Calculated properties

ZnCoO(PO4) in P-1
functional: r2SCAN+U
Zn 3d orbital occupancy per atom: 9.9
DOS-weighted average of E − E_VBM over occupied Zn 3d states: -4.74 eV
Co 3d orbital occupancy per atom: 6.8
DOS-weighted average of E − E_VBM over occupied Co 3d states: -4.68 eV
P 3p orbital occupancy per atom: 1.0
DOS-weighted average of E − E_VBM over occupied P 3p states: -5.64 eV

Zn₅Au₄ in C2/m, no. 12
functional: r2SCAN
mean atoms-in-molecules (AIM) basin volume for Au: 19.9 Å^3
mean atoms-in-molecules (AIM) basin volume for Zn: 12.0 Å^3

ferberite (WFeO₄) in P2/c, no. 13
functional: r2SCAN+U
conduction-band effective mass along b: 2.4 m_e
conduction-band effective mass at 8° from the normal to the (001) plane: 3.8 m_e
electron effective mass me* at 8° from a: 7.6 m_e

LiMnScF6 in P-31c
functional: r2SCAN+U
m* of holes parallel to the (001) plane: 45 m_e

KAt in Fm3̄m, no. 225
functional: r2SCAN+rVV10
VB1–VB2 splitting: 0.00 eV

In₂MnCl₄ in Pbam, no. 55
functional: HSE06
calculated E_gap: 1.9 eV

FeUAs₂ in P4/nmm, no. 129
functional: r2SCAN
N(EF) with SOC: 0.21 per eV per atom

PdGe₁₂Si₁₆P₃ in P1, no. 1
functional: r2SCAN
magnetic moment per atom: 0.0 μ_B/atom

Pd₂PoO₄ in I4₁/a, no. 88
functional: HSE06
calculated direct band gap: 1.60 eV
calculated electronic band gap Eg with SOC included: 1.26 eV
calculated min. direct gap (incl. SOC): 1.42 eV

Al₃ScGe₃ in R3̄, no. 148
functional: r2SCAN
interband part of Im ε(ω) at a photon energy of 3 eV: 22
interband part of Im ε(ω) at a photon energy of 5 eV: 13

K₂Na₂P₄O₁₂·2H₂O in P1̄, no. 2
functional: r2SCAN
O 2p orbital occupancy per atom: 5.0
DOS-weighted average of E − E_VBM over occupied O 2p states: -2.38 eV

Cs₂Hg₃I₈·H₂O in Cm, no. 8
functional: r2SCAN+rVV10
elastic constant C44: 4.4 GPa
elastic constant C55: 5.1 GPa
elastic constant C66: 7.3 GPa
elastic constant C15: 1.3 GPa
elastic constant C25: -2.4 GPa
elastic constant C35: 0.8 GPa

InBiO₄ in Cmmm, no. 65
functional: r2SCAN
ε1 at 633 nm: 5.7
imaginary part of the dielectric function at 633 nm: 2.2

OsMnEuP₂ in I4̄m2, no. 119
functional: r2SCAN
Eu 5d orbital occupancy per atom: 1.8
Eu 4f orbital occupancy per atom: 6.8
occupied Eu 4f band centre relative to EF: -0.50 eV
Mn 3d orbital occupancy per atom: 5.7
occupied Mn 3d band centre relative to EF: -3.06 eV
Os 5d orbital occupancy per atom: 7.1

KAl2Br7 in P21/c
functional: r2SCAN+rVV10
elastic constant C11: 18.7 GPa
elastic constant C12: 4.6 GPa
elastic constant C13: 7.2 GPa
elastic constant C22: 16.2 GPa
elastic constant C23: 8.3 GPa
elastic constant C33: 21.8 GPa

CrCsGeTe₃ in P2₁/m, no. 11
functional: r2SCAN+rVV10
electron DOS mass mde: 1.1 m_e
CB effective density of states at 300 K: 3e+19 cm^-3
E(next same-spin CB) − E(lowest CB): 0.13 eV
spin splitting between the conduction band edges: 0.32 eV
effective mass of a hole (m*h): 0.72 m_e
hole DOS mass mdh: 1.9 m_e